DFT results

With r2SCAN on HSE06 geometries, we obtain for a substitutional Fe atom (FeSi) in diamond cubic silicon (charge 0, spin 2, about Cs symmetry, nucleus: Si with 4 Si at 2.33 to 2.36 Å, 3.9 Å from the atom with the most spin, mean of 2 alike) (remark: the isotropic part lacks core polarization) a ²⁹Si a_iso of -5.18 MHz and an anisotropic ²⁹Si hyperfine constant b (A∥ = a + 2b) of -1.05 MHz.